Q: What does transition-state theory on HSE06-D3(BJ)//r2SCAN+rVV10 give for the reaction O-H* + Mo(PhEt)2 → O-Mo(PhEt)(PhEt·H)* (Mo(PhEt)2 = bis(ethylbenzene)molybdenum) on methyl-functionalized amorphous SiO2 (model of SiOCH) with 2.8 Si-CH3/nm² and 1.4 OH/nm² (surface cell area 1.45 nm², p = 10 Pa) (remark: r2SCAN+rVV10 missed its lab check on sticking probabilities; a lower path may exist; one patch of a glass that a learned potential made; the saddle may be that of another motion; the slab may have a lower form)?
A: The Arrhenius E_a of the reaction from the adsorbed state at 250 °C is 1.54 eV, the log k (base 10, k in s⁻¹) for the surface reaction from the adsorbed state at 250 °C is -1.9, the log10 of the rate constant of the reverse reaction in s⁻¹ at 250 °C is 4.0 and the log10 of the site-normalised forward rate (s⁻¹) at 250 °C, reverse step neglected is -7.8.